Simulation summary

Crystal	Symmetry	System	Method	Remark	Result
MoSi<sub>2</sub>	-	ledge along [1-11] on the (110)-oriented surface, C11b structure, unreconstructed, one layer high, from the vicinal (2 1 -1) surface with terraces 5.9 Å wide, lowest-energy edge termination in PBEsol at midway chemical potentials, whose least coordinated atom is Si with 5 neighbours, stoichiometric, for the Si atom with 5 neighbours within 3.13 Å	PBEsol	-	outward displacement from the bulk site (normal to the vicinal surface) -0.12 Å; mean change in its bond lengths from the bulk -2.9 %
Mo	Im-3m, No. 229	[0-11]-oriented step edge, as found on vicinal surfaces inclined toward (100), on the (211) face, unreconstructed monolayer-high step modeled by a (12 5 5) vicinal slab with 15.3 Å terraces, site-averaged over Mo having 8 neighbors within a radius of 3.25 Å	PBEsol	-	outward displacement from the bulk site (normal to the vicinal surface) -0.17 Å; mean change in its bond lengths from the bulk -2.9 %; centre of its occupied d states (relative to the Fermi level) -2.21 eV
NiSi2	-	A step (close-packed, with a square microfacet) on the (111) surface, fluorite structure, unreconstructed, terrace ending in a whole Si-Ni-Si layer, one layer high, from the vicinal (335) surface with terraces 12.1 Å wide, third lowest-energy edge termination in PBEsol at midway chemical potentials, whose least coordinated atom is Ni with 4 neighbours, with 1 fewer Si atom per period than the crystal and its terraces would have, mean over the Si atoms with 6 neighbours within 2.80 Å	PBEsol	-	outward displacement from the bulk site (normal to the vicinal surface) -0.11 Å; mean change in its bond lengths from the bulk -2.0 %
(211) RuAl surface	Pm-3m, No. 221	15.8 Å slab model cleaved across an interlayer gap of 1.22 Å, relaxed with (1×1) periodicity, each face ending in Ru and Al, Ru atom 1.02 Å deeper than the atom nearest the vacuum	r²SCAN	r2SCAN probably overstates the clean faces' magnetism	outward displacement from the bulk site 0.11 Å; lateral displacement from the bulk site 0.13 Å; Bader charge -1.74 e; shortest Ru-Al distance 2.573 Å; atomic magnetic moment 0.34 μB